Simulation summary

Within r²SCAN+U, wolframite-type FeVO4 in P2/c is found to have a density of 4.76 g/cm^3 and a decomposition energy (negative if stable) of 31 meV/atom. Experiment gives FeVO4 (P-1) a density of 3.68 g/cm³.

Sr$_3$YBi$_3$ in P2$_1$3 was studied in r²SCAN+rVV10, where its density equals 6.69 g/cm^3, its decomposition energy (negative if stable) equals -6 meV/atom and its cohesive energy per atom equals 3.67 eV per atom.

Within r²SCAN+U, Ni$_4$Ta$_2$O$_9$ in P$\bar{3}$c1 is found to have a density of 7.73 g/cm^3 and a decomposition energy (negative if stable) of 17 meV/atom.

Within r2SCAN meta-GGA, GdMgRuB$_6$ in P2/m is found to have a density of 6.31 g/cm^3, a decomposition energy (negative if stable) of 129 meV/atom, a cohesive energy per atom of 5.90 eV per atom and an electronic DOS g(E$_F$) of 0.17 per eV per atom.

LiCrGe2O6 in R-3 was studied in r²SCAN+U, where its density equals 4.62 g/cm^3 and its decomposition energy (negative if stable) equals 91 meV/atom.

Within r2SCAN meta-GGA, BiMg$_{35}$O$_{36}$ in I4/mmm is found to have a density of 3.93 g/cm^3, a decomposition energy (negative if stable) of 88 meV/atom, a cohesive energy per atom of 5.12 eV per atom and an electronic DOS g(E$_F$) of 0.15 per eV per atom.

Within r²SCAN+rVV10, rock-salt SnSe is found to have a density of 6.13 g/cm^3, a decomposition energy (negative if stable) of 40 meV/atom, a cohesive energy per atom of 3.52 eV per atom and an electronic DOS g(E$_F$) of 0.01 per eV per atom. Experiment gives SnSe (Pnma) a cohesive energy of 619 kJ/mol (heats of formation). Experiment gives SnSe (orthorhombic, Pnma) a density of 6.179 g/cm³ (300 K).

Within r²SCAN+rVV10, Li15Mg9Pd11AgSn12 in P3m1 is found to have a density of 6.29 g/cm^3, a decomposition energy (negative if stable) of 17 meV/atom, a cohesive energy per atom of 3.36 eV per atom and an electronic DOS g(E$_F$) of 0.29 per eV per atom.